Computed values

scalar-relativistic LDA run on an isolated pair of neutral Rh and Ta atoms, lowest electronic state found, classical scattering by the repulsive part of the potential, by centre-of-mass energy (remark: not checked against measurements) finished: σMT(E = 100 eV) = 4.64 Å², σMT(E = 300 eV) = 3.19 Å², σMT(E = 1000 eV) = 1.92 Å², σMT(E = 3000 eV) = 1.09 Å²
ωB97M-V/SMD//B3LYP-D4 with 12 explicit outer waters run on reaction [SnCl5(H2O)]⁻ + Cl⁻ ⇌ [SnCl6]²⁻ + H2O in aqueous solution (remark: this method missed its lab check; the method's mean absolute error on like measurements is 1.8 log units) finished: decadic logarithm of the complexation constant at 25 °C = -3.2, standard molar Gibbs energy of reaction at 25 °C = 18.5 kJ/mol
r2SCAN+rVV10 run on one Ti atom on a free-standing trigonal-prismatic (1H) WS2 monolayer lacking one S atom in the upper face and the S atom directly beneath it, at its adsorption site finished: net Bader charge of Ti = 1.15 e, Hirshfeld-partitioned spin magnetization on Ti = 0.00 μ_B, N↑ − N↓ = 0 μ_B, shortest Ti-W distance = 2.58 Å
optB88-vdW//rev-vdW-DF2 run on AlCl4/Al3Sc(111) with mixed Al/Sc termination (remark: the same calculation in rev-vdW-DF2 missed its lab check; some starts fell apart, so it may be short-lived) finished: formation energy referenced to solid Al and gas-phase HCl and H2 = -6.38 eV
transition-state theory on HSE06-D3(BJ)//r2SCAN+rVV10 run on bare Si0.5Ge0.5(100), with buckled dimers (p(2×2)), reaction SiH2Cl2 → SiH2Cl* + Cl*, 1.22 nm² cell, gas at 10 Pa (remark: r2SCAN+rVV10 missed its lab check on sticking probabilities; a lower path may exist; a lower, reacted state exists; one random arrangement of the alloy) finished: Arrhenius activation energy referenced to the adsorbed state at 250 °C = 0.14 eV, log10 of the surface reaction rate constant relative to the adsorbed state, k in s⁻¹, T = 250 °C = 10.2, lg(k_rev/s⁻¹), T = 250 °C = -2.7, log10 of the one-way (forward) rate per site in s⁻¹ at 250 °C, with no reverse reaction = 3.8
HSE06 on r2SCAN geometries run on amorphous InGaZnO4 of low density (5.24 g/cm³), O atom (bonded to 4 Zn; 3.15 Å from the defect) at interstitial H (charge -1; as H on metal; nearest metals In at 1.8 Å, Zn at 2.7 Å, Zn at 2.7 Å, Ga at 2.9 Å and Ga at 3.3 Å) (remark: such values missed their lab check; a learned potential made the glass; usually not the lowest form at this charge) finished: nuclear quadrupole coupling constant C_Q of ¹⁷O = 1.24 MHz
HSE06 hybrid DFT run on Si dangling bond (backed by two Si and one O) with P in place of the Si near the interface of La-doped HfO2/SiO2 on Si(001), 0.4 Å above the lower Si(001)/SiO2 interface, in the Si, interface 4 (remark: one site in one model; not checked against measurements) finished: passivation reaction energy (negative if exothermic) exchanging atoms with black P and Si (Fermi level at mid-gap of Si) = -0.29 eV
r2SCAN meta-GGA run on amorphous In-Zn-O with In:Zn = 2:1, O atom (of a hydroxyl; neighbours Zn at 2.00 Å (which has 4 O), In at 2.18 Å (6 O), In at 2.26 Å (6 O); H at 1.011 Å; 1.01 Å from the defect) at interstitial H (charge +1; as a hydroxyl; nearest metals Zn at 2.3 Å, In at 2.6 Å, In at 2.7 Å, In at 2.8 Å and In at 2.8 Å) (remark: not checked against measurements; a learned potential made the glass; without the cell's charged background, about 0.2 eV higher per unit of positive charge; with the core hole its sign may differ) finished: initial-state O 1s core-level binding energy shift relative to the O average in the defect-free film = 0.60 eV, ΔEB(O 1s, initial state) with respect to the same site in the defect-free cell = 0.82 eV
LDA + Kubo-Greenwood on PBEsol geometries run on Ta2Si (ditantalum silicide) (space group I4/mcm, tetragonal), random distribution of Si on the Ta sublattice, Ta-site fraction 9%, overall site fraction 6.2/100, no phonons, direction-averaged (remark: not checked against measurements; spin-orbit coupling, which is left out, would probably raise it) finished: ρ_res = 116 μΩ cm, ρ_res/c (c = defect concentration) = 19 μΩ cm per % of sites
r2SCAN+rVV10 on rescaled rev-vdW-DF2 geometries run on B_W defect 1.2 Å beneath the Si-terminated surface of tetragonal WSi2(112), B moves off-site on relaxation (remark: the same calculation in rev-vdW-DF2 missed its lab check on pure metals; metastable, as a structure with a displaced host atom lies lower) finished: ΔE for host + BH3(g) → host with B in place of one W + 3/2 H2(g) + W(s) = 2.95 eV, energy of segregation from the corresponding site 5.1 Å deep to this site (negative if favorable) = -0.95 eV
ωB97M-V/SMD//B3LYP-D4 with no outer waters run on aqueous [NbCl6]⁻, octahedral, singlet finished: HOMO energy level (E_HOMO) = -10.409 eV, E_LUMO (possibly a diffuse state) = -1.902 eV, implicit-solvent free energy of solvation = -160.6 kJ/mol, dipole moment about the center of mass = 0.01 D
HSE06 on r2SCAN geometries run on Mo2N (dimolybdenum nitride) (space group I4_1/amd, tetragonal), silver interstitial migration (remark: not checked against measurements; the host's order may not be its lowest; the perfect host can distort, which makes this less sure; a lower, rearranged form of the interstitial may be missing; a hybrid on so coarse a k-mesh is unreliable in a metal) finished: Em (3D) = 2.02 eV
ωB97X-D3(BJ) run on gas-phase reaction HfCpCl3 + Si(OH)(OSiH3)3 → Hf(OSi(OSiH3)3)Cl3 + CpH, second reactant: a molecular model of a lone silanol; surface modeled: silica (remark: another of the model's groups binds in the highest saddle, which may lie too low) finished: singlet TS entropy relative to isolated reactants (T = 298 K, p = 1 bar) = -250.9 J/(mol K), ΔZPVE from the separated reactants to the singlet TS = -7.7 kJ/mol
scalar-relativistic MP2 run on an isolated pair of neutral Ag and Cs atoms, lowest electronic state found, classical scattering by the repulsive part of the potential, by centre-of-mass energy (remark: not checked against measurements) finished: σMT(E = 100 eV) = 5.48 Å², σMT(E = 300 eV) = 3.60 Å², σMT(E = 1000 eV) = 2.07 Å², σMT(E = 3000 eV) = 1.11 Å²
r2SCAN meta-GGA run on polar orthorhombic (Pca21) HfO2 with Y on 6.25% of the cation sites and compensating vacancies on 1.56% of the O sites, stress-free, one quasi-random Hf30Y2O63 cell, uniform polarization reversal with the polar and spacer layers swapping roles (remark: not checked against measurements; another path to the same state is lower) finished: polarization reversal barrier = 69.2 meV per formula unit
HSE06-D3(BJ)//r2SCAN+rVV10 run on F-terminated m-ZrO2(-111) (18.0 F nm⁻²), reaction Zr* + 4 F* + Si(CH3)3(OCH3)(g) → Zr vacancy + ZrF3(OCH3)(g) + SiF(CH3)3(g) at a top Zr atom (originally bonded to already come out onto the surface, 6.4 Å from its site, and has 6 F), for a reconstructed variant of the surface, lateral cell area 1.33 nm² (remark: r2SCAN+rVV10 missed its lab check on which materials etch; the surface has many rebuilt forms, and lower ones may exist; the surface is metastable, as it has a lower form) finished: overall reaction energy, normalised to the number of atoms removed = 2.27 eV